Computed values

formula; system; theory; remark; offset of the highest occupied level from that of the polar Pca2_1 film, aligned at the anions [eV]; conduction band edge relative to that of the polar Pca21 film, with levels aligned at the anions [eV]
m-phase HfO₂ with P21/c symmetry; on a (111) polar-phase template at 0% epitaxial strain, each phase in its own minimum-energy orientation; HSE06 on r2SCAN+rVV10 geometries; "not checked against measurements; the monoclinic phase is strongly distorted"; -0.15; 0.01
polar orthorhombic (Pca21) ZrO₂ with Sr on 3.12% of the cation sites and compensating vacancies on 1.56% of the O sites; on a (001) polar-phase template at -2% epitaxial strain, in its own energetically favored orientation, one Zr₃₁SrO₆₃ quasirandom configuration; HSE06 on r2SCAN+rVV10 geometries; not checked against measurements; -0.04; -0.07